{"compound": "trigonal ZnCoO₂", "space_group": "#156", "system": "P3m1 atomic arrangement with 50% mixed pairs", "method": "rigid-ion Morse (force field)", "energy per atom referenced to the P3m1-ordered phase with 33% unlike pairs [meV atom⁻¹]": -0.033}
{"compound": "trigonal Ga₃PAs₂", "space_group": "#156", "system": "P3m1 atomic arrangement with 17% mixed pairs", "method": "GFN1-xTB (tight binding)", "energy per atom referenced to the P3m1-ordered phase with 33% unlike pairs [meV atom⁻¹]": 3.102}
{"compound": "Ga2AlN3", "space_group": "P63mc", "method": "SCAN", "remark": "doubtful: it includes the strain energy of another functional's geometry", "energy per atom referenced to the P3m1-ordered phase with 33% unlike pairs [meV atom⁻¹]": 0.041}
{"compound": "hexagonal ZnMg₂O₃", "space_group": "#186", "method": "MACE-MPA-0 (machine-learned potential)", "energy per atom referenced to the P3m1-ordered phase with 33% unlike pairs [meV atom⁻¹]": 0.084}
{"compound": "trigonal ZnCd₂Te₃", "space_group": "#156", "system": "P3m1 atomic arrangement with 17% mixed pairs", "method": "DFT (PBEsol)", "remark": "doubtful: it includes the strain energy of another functional's geometry", "energy per atom referenced to the P3m1-ordered phase with 33% unlike pairs [meV atom⁻¹]": 0.208}
{"compound": "GaAlN2", "space_group": "P3m1", "system": "P3m1 order with 17% unlike pairs", "method": "PET-OMat-S (machine-learned potential)", "energy per atom referenced to the P3m1-ordered phase with 33% unlike pairs [meV atom⁻¹]": -0.425}
{"compound": "monoclinic InAlGaP₃", "space_group": "#8", "method": "PW91", "remark": "doubtful: it includes the strain energy of another functional's geometry", "energy per atom referenced to the P3m1-ordered phase with 33% unlike pairs [meV atom⁻¹]": -6.935}
{"compound": "NaBiTeSe", "space_group": "P3m1", "system": "P3m1 order with 67% unlike pairs", "method": "DFT-LDA", "remark": "doubtful: it includes the strain energy of another functional's geometry", "energy per atom referenced to the P3m1-ordered phase with 33% unlike pairs [meV atom⁻¹]": -11.77}
{"compound": "trigonal Zn₃S₂Se", "space_group": "#156", "system": "P3m1 atomic arrangement with 17% mixed pairs", "method": "PET-OMat-S (machine-learned potential)", "energy per atom referenced to the P3m1-ordered phase with 33% unlike pairs [meV atom⁻¹]": -0.369}
{"compound": "trigonal GaIn₂As₃", "space_group": "#156", "system": "P3m1 atomic arrangement with 17% mixed pairs", "method": "PET-OMat-S (machine-learned potential)", "energy per atom referenced to the P3m1-ordered phase with 33% unlike pairs [meV atom⁻¹]": 0.213}
{"compound": "hexagonal Zn₂MgO₃", "space_group": "#186", "method": "r2SCAN meta-GGA", "remark": "doubtful: it includes the strain energy of another functional's geometry", "energy per atom referenced to the P3m1-ordered phase with 33% unlike pairs [meV atom⁻¹]": 0.147}